Computed values

DFT (LDA) gives monoclinic ordered Al₀.₁₂₅In₀.₁₂₅Ga₀.₇₅Te₀.₇₅S₀.₂₅ (Cm, monoclinic) (remark: doubtful: it includes the strain energy of another functional's geometry) a formation energy referenced to the P3m1 phases of InGa$_{3}$Te$_{3}$S and AlGa$_{3}$Te$_{3}$S of -6.599 meV/atom.